Computed values

B₂Nb (P6/mmm), at the lattice parameters of WB₂
functional: DFT-r2SCAN
elastic stiffness constant C13: 279.8 GPa
elastic stiffness constant C33: 436.6 GPa
elastic stiffness constant C44: 267.6 GPa
Hill-averaged Poisson ratio: 0.240
longitudinal sound velocity vl (polycrystalline): 9.586 km/s
polycrystalline transverse sound velocity: 5.607 km/s

Sr2AuSbO6 (C2/m), on the lattice of Sr2AuBiO6
functional: DFT-r2SCAN
polycrystalline transverse sound velocity: 2.467 km/s
θD from the mean sound velocity: 331.5 K

Fe₅GeNi₆ (C2/m)
functional: DFT-PBEsol
V/N: 10.9 Å^3/atom

CuGaSi2O6 (R3), +2% biaxial strain in the (0001) plane
functional: DFT (LDA)
calculated band-gap energy: 0.45 eV

C₂Ge₆Si₇Sn (R3m), biaxial ε∥ = -0.8%, (0001) plane
functional: DFT-r2SCAN
strain along the (0001) plane normal: 0.280 %

Mg4La2AuAg (Pm)
functional: PET-OMat-S (machine-learned potential)
K0: 48 GPa

Ca3FeRuSe8 (R3m)
functional: DFT-r2SCAN
V/N: 25.6 Å^3/atom

BaCaO₈Y₂ (Cm)
functional: DFT-PBEsol
V/N: 14.5 Å^3/atom